{"formula": "Mg3Y2Au4", "sg": "P-3m1", "case": "(10-10) surface, 12.3 Å film", "xc": "PET-OMAD-S (machine-learned potential)", "remark": "doubtful: the cell's symmetry or starting geometry may have kept it from a lower structure", "surface energy σ [J m-2]": 1.1}
{"formula": "MgHf2C", "sg": "P63/mmc", "case": "silver on the magnesium site, 1/8 substitution", "xc": "r2SCAN", "density of electronic states g(E) within roughly 0.4 eV on either side of the Fermi level [states/eV per atom]": 0.593}
{"formula": "MgYAgAu", "sg": "I4/mmm", "xc": "PBEsol", "density of electronic states g(E) within roughly 0.4 eV on either side of the Fermi level [states/eV per atom]": 0.559, "G_H [GPa]": 30.91, "Young's modulus (Voigt–Reuss–Hill average) [GPa]": 82.16, "highest Γ-point phonon frequency of the simulation cell [cm⁻¹]": 229.0, "formation energy referenced to the P4/mmm phases of MgYAu2 and MgYAg2 [meV atom⁻¹]": -9.676, "polycrystalline Poisson's ratio ν (Hill average)": 0.329}
{"formula": "Y3IrAg2", "sg": "P-3m1", "case": "(10-10) surface, 17.1 Å film", "xc": "PBEsol", "surface energy σ [J m-2]": 1.2}
{"formula": "MnFe2Cd", "sg": "P4/mmm", "xc": "PBEsol+DMFT", "largest lasting magnetic moment of any d shell in the paramagnetic regime [μB]": 3.511, "maximum short-time (τ = 0) d-shell moment [μB]": 3.656}
{"formula": "Sc6SnGeN", "sg": "F-43m", "xc": "SCAN", "remark": "doubtful: it includes the strain energy of another functional's geometry", "formation energy referenced to the Fm-3m phases of Sc6Sn2N and Sc6Ge2N [meV atom⁻¹]": 9.593}
{"formula": "ScPt5Zn4 (110)", "sg": "P4/mmm", "case": "8.2 Å thick film", "xc": "PET-OMAD-S (machine-learned potential)", "surface energy σ [J m-2]": 1.5}
{"formula": "CaMg2MnSe4", "sg": "Fmmm", "case": "neutral manganese vacancy, periodic cell with 32 atoms", "xc": "LDA", "net spin magnetization integrated over the cell [μB]": 3, "maximum site-projected spin moment [μB]": 4.625}
{"formula": "Rb5Au3O2 (100)", "sg": "Pbam", "case": "11.0 Å thick film", "xc": "HSE06", "surface energy σ [J m-2]": 0.2}
{"formula": "Y3O", "sg": "P6322", "case": "neutral carbon at an interstitial site, 24-atom simulation cell, Y-rich chemical potentials", "xc": "r2SCAN", "formation energy [eV]": -0.7}
{"formula": "ω-Ti", "case": "zinc at a substitutional site (11-fold site), 1/36 substitution", "xc": "PET-MAD-S 1.6 (machine-learned potential)", "substitution energy E_sub [eV]": -0.2}
{"formula": "NaH3O2", "sg": "Pbca", "case": "neutral H vacancy (site 3 of 3), 48-atom cell", "xc": "r2SCAN-L", "net spin magnetization integrated over the cell [μB]": 1}